Calculated properties

single F_Ir defect on a site 2.2 Å under the stepped (211) surface of Ir by r2SCAN+rVV10 on rescaled rev-vdW-DF2 geometries (remark: the same calculation in rev-vdW-DF2 missed its lab check on pure metals) -> substitution energy (F taken from gaseous HF minus ½ H2, Ir returned to solid Ir) 3.64 eV, segregation energy (from the like site 4.6 Å deep, negative if this site is favored) -0.71 eV
P in place of one Ni atom 0.2 Å below the Al/Ni-terminated NiAl(110) surface, P relaxes off the site by rev-vdW-DF2 (remark: this method missed its lab check on pure metals) -> substitution energy (P taken from gaseous PH3 minus 3/2 H2, Ni returned to ferromagnetic solid Ni) 0.07 eV, segregation energy (from the like site 4.2 Å deep, negative if this site is favored) -1.82 eV